Calculated properties

crystal  space group  theory  result
Mg₃Ga  Pm-3m  DFT (PBE)  average volume per atom 20.7 Å3/atom
SrPdH₂  P4/mbm  DFT (r2SCAN)  theoretical band gap 0.00 eV
CuZnSb  F-43m  linear response in PBEsol  λep 0.43
KMgHF2  P4mm  hybrid DFT (HSE06)  theoretical minimum direct band gap 5.71 eV